First-principles data

Formula, Method, Remark, Cl–V pair migration energy along [11̄0] (Ir sites) [eV], Cl–V pair migration energy along [111̄] (Ir sites) [eV], Barrier to chlorine migration by an interstitial or interstitialcy mechanism along [11̄0] [eV], Barrier to chlorine migration by an interstitial or interstitialcy mechanism along [111̄] [eV]
Cl diffusion along the Σ3 (112)[1-10] symmetric tilt grain boundary in fcc Ir, PBEsol, the same calculation in r2SCAN missed its lab check, 2.08, 2.23, 0.82, 3.24